Simulation summary

At the r2SCAN level, Ca<sub>3</sub>V<sub>2</sub>O<sub>8</sub> in I4<sub>1</sub>22 shows a net magnetic moment of 0.00 μB per atom.
According to HSE06, SrBON in R3c has a net magnetic moment of 0.00 μB per atom.
At the PBEsol level, Zr5In4 in I4/mmm shows a net magnetic moment of 0.00 μB per atom.
At the vdW-DF-cx level, Pb<sub>2</sub>ThO<sub>4</sub> in I4/mmm shows a net magnetic moment of 0.00 μB per atom.
At the r2SCAN level, K<sub>8</sub>HfNb<sub>7</sub>O<sub>24</sub> in R3m (remark: the magnetic order is undecided) shows a net magnetic moment of 0.02 μB per atom.
At the r2SCAN level, CaPd<sub>2</sub>O<sub>5</sub> in P-1 shows a net magnetic moment of 0.00 μB per atom.
According to r2SCAN+rVV10, AgZnInSe<sub>3</sub> in Cm has a net magnetic moment of 0.00 μB per atom.
According to r2SCAN, TiV<sub>2</sub>C in Cmcm has a net magnetic moment of 0.00 μB per atom.
According to rev-vdW-DF2, GaO in Pbca has a net magnetic moment of 0.00 μB per atom.
According to r2SCAN, RbCuZnTe2 in I-4m2 has a net magnetic moment of 0.00 μB per atom.
At the r2SCAN level, Ni<sub>2</sub>ZnGe<sub>3</sub> in Pn-3m shows a net magnetic moment of 0.00 μB per atom.
At the r2SCAN level, HgZn<sub>2</sub>O<sub>3</sub> in Fdd2 shows a net magnetic moment of 0.00 μB per atom.
At the r2SCAN level, Ni<sub>2</sub>CuH<sub>3</sub> in I4/mmm shows a net magnetic moment of 0.00 μB per atom.
At the r2SCAN level, AlGe<sub>14</sub>As in R3m shows a net magnetic moment of 0.00 μB per atom.
According to r2SCAN, Ti<sub>9</sub>Ta<sub>11</sub>Ge<sub>8</sub>C<sub>16</sub> in R-3m has a net magnetic moment of 0.00 μB per atom.
At the r2SCAN level, Mg<sub>7</sub>H<sub>12</sub>F<sub>2</sub> in P2<sub>1</sub>/c shows a net magnetic moment of 0.00 μB per atom.
According to r2SCAN, Tc<sub>2</sub>CoRu in Cmcm has a net magnetic moment of 0.00 μB per atom.
According to r2SCAN+rVV10, Ag<sub>11</sub>GaMoAs<sub>3</sub>Se<sub>16</sub> in Pm has a net magnetic moment of 0.00 μB per atom.
At the r2SCAN level, CaSiN<sub>2</sub> in I-42d shows a net magnetic moment of 0.00 μB per atom.
At the r2SCAN level, BaLa5Sb6 in C2/m shows a net magnetic moment of 0.00 μB per atom.
According to r2SCAN+rVV10, U<sub>4</sub>N<sub>7</sub> in Fd-3m has a net magnetic moment of 0.27 μB per atom.
According to HSE06, Ba3In3Ge2TaO14 in P321 has a net magnetic moment of 0.00 μB per atom.
At the r2SCAN+rVV10 level, K<sub>2</sub>Zn(N<sub>3</sub>)N in C2/m shows a net magnetic moment of 0.00 μB per atom.
At the r2SCAN level, Y<sub>2</sub>MgSiO<sub>6</sub> in P2<sub>1</sub>/c shows a net magnetic moment of 0.00 μB per atom.
According to LDA, Ti4Ta3Hg2B12 in P-3m1 has a net magnetic moment of 0.00 μB per atom.
At the PBEsol level, Na<sub>7</sub>O<sub>2</sub>(PO<sub>4</sub>) in Cc shows a net magnetic moment of 0.00 μB per atom.
According to HSE06, Cu<sub>2</sub>BeZrTe<sub>4</sub> in P-42m has a net magnetic moment of 0.00 μB per atom.
At the r2SCAN+rVV10 level, Hg<sub>2</sub>CdZnTe<sub>4</sub> in I-42m shows a net magnetic moment of 0.00 μB per atom.
At the r2SCAN level, Fe<sub>7</sub>Al<sub>3</sub>B<sub>8</sub> in P6/mmm shows a net magnetic moment of 0.63 μB per atom.
At the r2SCAN+rVV10 level, LiIn<sub>5</sub>Se<sub>4</sub>S<sub>4</sub> in F-43m shows a net magnetic moment of 0.00 μB per atom.
At the HSE06+D3 level, Cs<sub>4</sub>NbAsS<sub>3</sub> in P1 shows a net magnetic moment of 0.00 μB per atom.
At the r2SCAN+rVV10 level, LiGeO<sub>2</sub>F in Pm shows a net magnetic moment of 0.00 μB per atom.